crystal; space group; case; functional; remark; average electron effective mass [mₑ]
monoclinic Cd1 Mg5 O6; Cm; -; LDA; -; 0.30
rhombohedral O6 Pb1 Sr4; R-3c; -; r²SCAN; -; 0.41
Sc4Se3Te3; C2/m; -; r2SCAN+D3(BJ); doubtful; 0.60
NbSe2Br2; C2/m; sheet, 1 layer; rVV10; -; 1.00
Zn3Cd5SeTe7; Pmm2; -; r²SCAN; -; 0.10
tetragonal Ca1 Cl2 Cs2 I2; I4/mmm; -; HSE; -; 0.34
monoclinic Hf4 Pt1 S10; C2/m; -; LDA; doubtful; 0.87
cubic ordered LiCu3Zr0.5Ti0.5Te4; F-43m; -; rSCAN; -; 1.65
tetragonal Ag2 Au1 Se4 V1; P-42m; -; HSE; -; 1.51
monoclinic Br1 Co1 Se1; C2/m; -; r2SCAN+rVV10; doubtful; 0.58
4H-cadmium bromide; -; sheet, 2 layers; mTASK; -; 0.50
trigonal ordered InSn0.5Si0.5O3; P31m; -; mBJ; -; 0.34